{"formula": "NaLiSiH6", "sg": "F-43m", "case": "+0.5% strain applied along the [111] axis", "xc": "PBEsol+D3(BJ)", "strain energy per atom [meV/atom]": -0.075, "axial stress under uniaxial loading (tensile positive) [GPa]": 0.289}
{"formula": "Hf2ZrSnO8", "sg": "P1", "case": "under uniaxial strain of +2.4% in the [001] direction, other dimensions fixed", "xc": "PET-OMat-S (machine-learned potential)", "strain energy per atom [meV/atom]": 5.749, "axial stress under uniaxial loading (tensile positive) [GPa]": 6.152}